Computed values

Within RPBE, an ordered substitutional alloy with P occupying 1/16 of the Cu sites in copper (Cu) (space group Fm-3m) (neutral Cu15P cell of space group Im-3m, uniaxial tension along [110], other stress components relaxed) (remark: not checked against measurements; earlier instabilities weren't tested) is found to have an ideal tensile strength (first maximum of the true stress) of 3.65 GPa, an ε_eng at peak tensile stress of 7.5 % and a relative change in ideal tensile strength (ITS) compared with the undoped material of -17.5 %.
Within HSE06 on r²SCAN geometries, an In atom (bonded to 5 O and 1 H; to 6 O without the defect; 2.37 Å from the defect) at an O vacancy with one H 2.5 Å away (charge -1; as H on metal; the missing O was bonded to 1 In and 3 Zn; the metals nearest to the vacant site are In at 1.6 Å, Zn at 1.8 Å, Zn at 1.8 Å, Zn at 2.1 Å and In at 3.4 Å) in In-Zn-O in the amorphous phase (In:Zn at. ratio 1:2) (remark: such values missed their lab check, which had only other elements; a learned potential made the glass; it may ionize in a larger cell; metals trap two of the electrons, and in HSE06 such forms are almost never as stable as charge +1) is found to have a quadrupole coupling constant C_Q of ¹¹⁵In of 296 MHz.
H_i in the interfacial region of HfSiO4 on Si(001) (0.1 Å into the Si from interface 1, the upper (001) face of Si against HfSiO4, bonded to 1 O at charge +1, bonded to 1 Si at charge -1) was studied in hybrid DFT (HSE06) (remark: one site in one model; a metastable level; its rebonding leaves an atom further out short of a bond; its depth differs with its charge; this method missed its lab check), where its 0/-1 trap level above the silicon valence band edge equals 0.15 eV, its separation of the Si conduction-band bottom from the 0/-1 charge-state transition level, E_CBM − ε equals 0.98 eV, its Et − Ev (0/-1), a-HfSiO4 equals 2.91 eV and its trap depth below the conduction band of amorphous HfSiO4, 0/-1 transition equals 2.99 eV.
An O atom (bonded to 2 In and 1 Ga; 2.98 Å from the defect) at an O vacancy holding two H (charge +2; as one H on metal and a hydroxyl; the missing O was bonded to 1 In, 1 Ga and 1 Zn; nearest metals Ga at 2.0 Å, In at 2.2 Å, Zn at 2.2 Å, Ga at 3.2 Å and Ga at 3.8 Å) in amorphous In-Ga-Zn-O (In:Ga:Zn = 1:4:1) was studied in DFT (r2SCAN) (remark: not checked against measurements; a learned potential made the glass; without the cell's charged background, about 0.2 eV higher per unit of positive charge; with the core hole its sign may differ), where its ΔEB(O 1s, initial state) with respect to the pristine-film O average equals 0.03 eV and its change in the atom's initial-state O 1s binding energy on introducing the defect equals -0.17 eV.
Within DFT (r2SCAN), an O atom (bonded to 3 Ga; 2.75 Å from the defect) at an O vacancy (charge 0; the missing O was bonded to 2 In and 1 Ga; nearest metals In at 1.5 Å, Ga at 1.7 Å, Zn at 2.5 Å, In at 2.7 Å and Ga at 3.0 Å) in low-density amorphous InGaZnO4 (4.75 g/cm³) (remark: not checked against measurements; a learned potential made the glass; includes a lasting rearrangement of the glass; with the core hole its sign may differ) is found to have a ΔEB(O 1s, initial state) with respect to the pristine-film O average of 0.68 eV and a change in the atom's initial-state O 1s binding energy on introducing the defect of -0.07 eV.
Within DFT (r2SCAN), one sulfur atom introduced into the amorphous Ti42Si8N50 structure (in one cell, at the most stable site, with nearby atoms Ti 2.35, Ti 2.40, Ti 2.46, Ti 2.48, Si 2.61 Å away, without zero-point energy) (remark: not checked against measurements; the glass itself settled at a site, which makes this unsure; a most stable site has a host atom moved to another place, and a lower one may have been missed; a learned potential made the glass) is found to have a solution energy E_sol at the lowest-energy site (per atom, referenced to triplet S2 gas) of -2.67 eV.
Within hybrid DFT (HSE06), Mg on Ga's site next to a vacancy of Ga in beta-Ga2O3 (space group C2/m) (on the Ga site with 4 O neighbours at a mean 1.84 Å and the Ga site with 4 O neighbours at a mean 1.84 Å, net spin 2 μB at charge +2 and 1 μB at charge +1) (remark: the same atoms are lower as another defect; such values missed their lab check) is found to have an accepting-mode phonon energy ħΩ for charge state +2, along the +2/+1 configuration coordinate of 35 meV, a lattice relaxation energy in charge state +1, starting from the relaxed structure of charge state +2 of 1.38 eV, a HR factor, q = +1, starting at the q = +2 geometry of 31, an accepting-mode phonon energy ħΩ for charge state +1, along the +2/+1 configuration coordinate of 39 meV and a spectral width of the emission at T = 0 K (e⁻ capture, initial q = +2) of 0.60 eV.
An N atom (bonded to 2 C and Hf; N-C 1.45 to 1.46 Å, N-Hf 2.09 Å) of intact adsorbed HfCp(NMe2)3 on amorphous SiO2 with 4.1 F per nm² (coverage 0.69 per nm²) was studied in r²SCAN ΔSCF on r²SCAN+rVV10 geometries (remark: not checked against measurements; one small patch, and a learned potential made the glass; the surface is metastable, as it has a lower form), where its N 1s core-level shift (CLS) vs. N bonded to 2 C and Hf in gas-phase CpHf(NMe2)3, averaged over 3 such atoms equals 0.43 eV, its initial-state component of the N 1s core-level shift (CLS) with respect to N bonded to 2 C and Hf in the free HfCp(NMe2)3 molecule, averaged over the 3 such atoms equals 0.97 eV and its final-state (screening) part of the N 1s shift relative to N bonded to 2 C and Hf in gaseous HfCp(NMe2)3, a mean over 3 such atoms equals -0.54 eV.
a single Ag adatom at a close-packed step of Nb(110) was studied in RPBE (remark: the same calculation in r2SCAN+rVV10 missed its lab check on metal adatoms; the slab's magnetism may be an artefact), where its adsorption energy at the step foot, relative to the free atom (negative = bound) equals -2.610 eV.
the prereaction complex for gas-phase formation of Ta(CH3S)(CH3)2Cl2 and CH4 from Ta(CH3)3Cl2 and CH3SH by protonolysis (2S+1 = 1) was studied in ωB97X-D3(BJ), where its Ta–C distance (bond broken in the reaction) equals 2.18 Å, its Ta–C Mayer BO (bond cleaved in the reaction) equals 1.06, its H–S distance (bond broken in the reaction) equals 1.34 Å, its H–S Mayer BO (bond cleaved in the reaction) equals 0.95, its d(Ta–S) for the bond formed by the reaction equals 2.79 Å and its Mayer bond order of the new Ta–S bond made by the reaction equals 0.39.
Within RPBE, Mg substituting for Si at the (211) twin boundary in C11b WSi2 (one solute atom per 0.85 nm²) (remark: not checked against measurements) is found to have a Δ(2γ_int) per solute atom in the Rice-Wang model, solute at its most stable site on either fracture surface (negative = embrittling) of 0.52 eV.
Titanium on the hafnium site (TiHf) in ordered Hf0.5Zr0.5O2 (space group Pc) (μ_tot(q = +1) = 1 μB, μ_tot(q = 0) = 0 μB) was studied in DD-r²SCAN (remark: the same atoms are lower as another defect; the host also self-traps holes; such values missed their lab check), where its vertical photoionisation energy for hole release from charge state +1 equals 2.33 eV.